Computed values

DFT-r2SCAN run on tetragonal La₂Ni₃P₄ (space group P4̄m2), neutral nickel vacancy defect (VNi) (site 2 of 3), supercell size: 36 atoms finished: D(E) averaged from about 0.4 eV below to about 0.4 eV above EF = 0.404 states/eV per atom
PET-OMat-S (machine-learned potential) run on orthorhombic Zn₂Mg₂S₃Se (space group Pmm2) finished: bulk elastic modulus = 58 GPa